| Crystal | Symmetry | Functional | Shortest distance from K to its first shell of neighbours [Å] | Longest distance from K to its first shell of neighbours [Å] |
|---|---|---|---|---|
| K2CdSnS4 | C2 | DFT-r2SCAN | 3.042 | 3.546 |
| NaK$_2$H$_2$F | Cm, monoclinic | DFT-r2SCAN | 2.589 | 2.819 |